Calculated properties

- Mg2Y3In (No. 164): optB86b-vdW formation energy -0.28 eV/atom
- Rb3ClI2 (P-3m1): DFT-PBEsol elastic Debye temperature 125.3 K
- orthorhombic SrCuO2, at 7.5 GPa: PET-MAD-S 1.6 (machine-learned potential) volume 13.2 Å³/atom
- Ga4PAs2Sb (No. 115): r2SCAN+D3(BJ) hole mass (harmonic mean over directions) 0.132 m_e
- TaNb6Pd (No. 139): DFT-r2SCAN resistivity at 300 K 26.2 μΩ cm
- NaYBi2O6 (R3), on the lattice of NaScBi2O6: DFT-HSE06 theoretical band gap 2.01 eV
- SnSi5C6 (No. 156), -1.6% biaxial strain in the (0001) plane: PET-OMat-S+D3(BJ) (machine-learned potential) mean lattice thermal conductivity at 300 K 162.6 W/(m K), lattice thermal conductivity across the c axis at 300 K 208.4 W/(m K), lattice thermal conductivity along the c axis at 300 K 70.79 W/(m K), mean lattice thermal conductivity at 300 K with a single isotope of each element 200.6 W/(m K)
- Ca6Al2C (No. 12): WC theoretical band gap 0.00 eV
- Li2MgSnS4 (No. 10): r2SCAN+SOC theoretical band gap 0.94 eV
- Pb2ZnO2Cl2 (No. 12): BEEF-vdW volume 21.7 Å³/atom
- CsRb3Pt2H4 (No. 38): PET-MAD-S 1.6 (machine-learned potential) elastic Debye temperature 155.0 K
- NbNiCuIn (No. 216): rSCAN density of states within about 0.2 eV of the Fermi level 0.527 states/eV per atom, mean Fermi velocity 3.856 10⁵ m/s
- Al2BN2P (Imm2): RPA@r2SCAN formation energy -0.96 eV/atom
- GaNbO4 (gallium orthoniobate) (No. 216), +1.5% uniaxial strain along [110]: r2SCANh theoretical smallest direct gap 6.400 eV
- ordered In0.5Ga0.5S (No. 140): DFT-PBEsol elastic constant C33 110.2 GPa, elastic constant C44 23.71 GPa, Poisson's ratio (Hill average) 0.232, longitudinal speed of sound in a polycrystal 3.956 km/s, transverse speed of sound in a polycrystal 2.338 km/s, elastic Debye temperature 274.1 K
- CdZn6Se7 (R3m): DFT-PBEsol (remark: without LO-TO splitting) highest zone-center phonon 241 cm-1